Sn2Ge3Si (space group Cm) by PBEsol => bulk modulus B 60 GPa